DFT-r2SCAN predicts that ZnCdHgO₃ (P1) has a calculated band gap of 0.00 eV. RS-DDH predicts that pyrite-type GeN₂ (+1.5% biaxial strain parallel to (001)) has a calculated band gap of 3.47 eV.